Computed values

Task: estimate the r²SCAN result for wurtzite GaN (P63mc).
Answer: formation energy from the elements -0.61 eV atom⁻¹
Measurements on GaN (P63mc) find a formation enthalpy of -37.7 kcal/mol (standard heat of formation extracted from N2 equilibrium pressure curve, equilibrium N2 pressure).

Task: estimate the PET-OMat-S (machine-learned potential) result for Ag2CoAl (P3m1).
Answer: formation energy from the elements 0.04 eV atom⁻¹

Task: estimate the PBE+D3(BJ) result for InGaSe2 (R3m).
Answer: formation energy from the elements -0.49 eV atom⁻¹

Task: estimate the PET-MAD-S 1.6 (machine-learned potential) result for Ir2GaSb (P-6m2).
Answer: formation energy from the elements -0.24 eV atom⁻¹